Calculated properties

With DFT-r2SCAN, we obtain for an O atom (bonded to 1 In, 1 Ga and 1 Zn; 3.63 Å from the defect) at an O vacancy with one H 3.9 Å away (charge -1; as H on metal; the missing O was bonded to 1 In and 2 Ga; the metals nearest to the vacant site are In at 1.4 Å, Ga at 1.7 Å, Zn at 2.2 Å, Ga at 2.8 Å and Zn at 3.6 Å) in amorphous In-Ga-Zn oxide (In:Ga:Zn = 1:2:1) (remark: not checked against measurements; a learned potential made the glass; metals trap two of the electrons, and in HSE06 such forms are almost never as stable as charge +1; without the cell's charged background, about 0.2 eV higher per unit of positive charge; with the core hole its sign may differ) an initial-state O 1s binding-energy shift (relative to its element's mean in the defect-free film) of -0.29 eV and an initial-state O 1s binding-energy shift (relative to the same atom without the defect) of 0.01 eV.
With PBEsol ΔSCF on r2SCAN+rVV10 geometries, we obtain for a Cl atom (bonded to Sn; one of 2 alike) of intact adsorbed SnCl4 on Ir(111), with a quarter layer of O in fcc hollows (2×2) (coverage 0.98 per nm²) (remark: not checked against measurements; at best metastable, as a reacted form is lower) a core-level Cl 2p3/2 binding-energy shift (relative to Cl bonded to Sn in gaseous SnCl4, after adding the adsorbate-free surface's work function) of -2.74 eV.
With DFT-PBEsol, we obtain for a single Mg adatom on Cu(111) (remark: the same calculation in r2SCAN+rVV10 missed its lab check on metal adatoms) an adsorption energy from the free atom (negative if bound) of -1.951 eV.
With HSE06 on r2SCAN geometries, we obtain for an O atom (bonded to 3 In; 3.59 Å from the defect) at interstitial H (charge -1; as a hydroxyl; nearest metals In at 2.4 Å, In at 2.5 Å, In at 2.5 Å, In at 2.6 Å and Ga at 3.0 Å) in amorphous In-Ga oxide (In:Ga = 2:1) (remark: such values missed their lab check; a learned potential made the glass; metals trap two of the electrons, and in HSE06 such forms are almost never as stable as charge +1; includes a lasting rearrangement of the glass; the sign means little, as η is near 1) a quadrupole coupling C_Q of ¹⁷O of 2.56 MHz.
With r2SCAN+rVV10//rev-vdW-DF2, we obtain for H transfer to the surface (Si₂H₆* → SiH₃SiH₂* + H*) on the Si-terminated (112) slab of tetragonal WSi₂ with a preadsorbed F layer of 16.9 atoms nm⁻² (periodic surface cell of 1.24 square nanometres) (remark: the same calculation in rev-vdW-DF2 missed its lab check on clean surfaces' barriers; the surface itself rearranges; the layer rearranges into a lower form than its reference; the layer has a lower arrangement that the search missed; counts from the reactant's rearranged layer; the top may be too high, as its layer is in a higher form than the reactant's; may include a further rebuilding of the surface) an activation barrier from the adsorbed reactant of 1.40 eV and a reverse activation barrier from the separately adsorbed products of 1.21 eV.
Calculations on an In atom (in Cl2In; bonded to 2 Cl, and to Ta of the surface) of reacted InCl3 (split into Cl2In (on Ta) and Cl (on Ta)) on distorted cubic TaN(100) without adsorbates (0.65 nm⁻² coverage) with r2SCAN on r2SCAN+rVV10 geometries (remark: the thin slab distorts; the surface is metastable, as it has a lower form; other products may be lower) yield a Bader charge of In (ground state) of 0.65 e, a Bader charge of In (with the core hole, counting its charge) of 0.69 e and an adsorbate's gain of Bader electrons with the core hole (which overstates the charge transfer) of 0.93.
With r2SCAN + Kubo-Greenwood on PBEsol geometries, we obtain for randomly distributed Sn_Ta substitutional defects in tantalum in Im-3m (concentration of 3.0 per 100 host sites, no thermal vibrations, isotropic average) a residual resistivity of 20.5 μΩ cm and a residual resistivity per defect concentration of 6.8 μΩ cm per % of sites.
Calculations on a surface O atom (bonded to H and Si, and to W of the adsorbate; donating an H bond to O; 0.2 Å below the adsorbate-free surface's top heavy atom) beside intact adsorbed WO2Cl2 on hydroxylated α-cristobalite SiO₂(101) (single silanols, 4.9 OH/nm²) (0.61 nm⁻² coverage) with r2SCAN on r2SCAN+rVV10 geometries yield a Bader charge of O (ground state) of -1.50 e and a Bader charge of O (with the core hole, counting its charge) of -0.92 e.
With DFT-r2SCAN, we obtain for interstitial O near the Al₂O₃/As-terminated In₀.₅Ga₀.₅As(001) interface (3.1 Å into the In0.5Ga0.5As from interface 1, the upper As-terminated (001) face of In0.5Ga0.5As against Al2O3, bonded to 1 As + 1 Ga at charge 0, bonded to 1 Al + 1 Ga at charge -2) (remark: one site in one model; shallow levels aren't counted) a stable charge across the gap of In0.5Ga0.5As of 0.00 e.
With RPBE//rev-vdW-DF2, we obtain for the reaction TiCp2* → Ti(cyclo[CCHCHCHCH])(Cp)* + H* on Si/Ti-terminated C54-TiSi2(131) (axes a < b < c) (remark: an adsorbate's ring lies on the surface, and has nearly left its metal) an activation barrier from the adsorbed reactant of 0.94 eV.
With HSE06 ΔSCF on r2SCAN+rVV10 geometries, we obtain for a surface O atom (bonded to 3 Zn, and to Zr of the adsorbate; 1.7 Å below the adsorbate-free surface's top heavy atom) beside reacted ZrCl4 (split into Cl3F2Zr (with F2 from the slab, on O and Zn) and Cl (on Zn)) on fluorinated wurtzite ZnO(10-10), with 11.9 F per nm² (coverage 0.75 per nm²) (remark: its lab check passed, but had no case like this; the surface is metastable, as it has a lower form; other products may be lower) a core-level O 1s binding energy (from the vacuum level of the adsorbate-free surface, calibrated to one measured line) of 537.60 eV and a core-level O 1s binding-energy shift (relative to the substrate's own line) of 0.35 eV.
Calculations on benzene adsorbed on bare monoclinic HfO2(-111) (intact molecule, surface coverage 0.76 nm^-2) with RPBE-D3//r2SCAN+rVV10 yield an adsorption energy (negative if bound) of -0.77 eV.